Simulation summary

Within r2SCAN+rVV10, a single Ti adatom on W(110) under 3% of biaxial compression is found to have a nearest W neighbor distance at the minimum-energy binding site of 2.57 Å, a height h at the preferred adsorption site, above the top atom of the clean surface of 2.04 Å, a Bader charge at the lowest-energy site of 0.87 e and an absolute Hirshfeld spin moment of the adatom at its most stable site of 1.21 μ_B.